Computed values

We ran HSE06 on the point defect H_i in ordered Mg0.25Zn0.75Se in P-43m, cubic and found that its (+/−) transition level above the valence band is 1.83 eV and its (+/−) transition level below the conduction band is 0.80 eV.
When the point defect Al_i in α-germanium monotelluride in R3m, rhombohedral is calculated with r²SCAN+rVV10 with HSE06 band edges (remark: further charges may be stable), the zero-phonon line for electron capture in charge state +3 is 0.36 eV, the lattice relaxation energy for electron capture by the +3 charge state is 0.22 eV, the mean energy of the phonons coupled to electron capture by a center of charge +3 is 8 meV, the lower limit of the Huang-Rhys parameter for electron capture at q = +3 is 25.5 and the classical electron capture barrier ΔE_b (initial charge +3) is 0.03 eV.